Computed values

With B3LYP-D4/C-PCM with 12 explicit outer waters, we obtain for aqueous-phase [NiCl3(H2O)3] (octahedral coordination, spin doublet) (remark: spin-contaminated) a mean bond length from Ni to Cl of 2.265 Å, a mean bond length from Ni to water of 2.085 Å, a number of hydrogen bonds donated to the outer waters of 5 and a number of hydrogen bonds accepted from the outer waters of 3.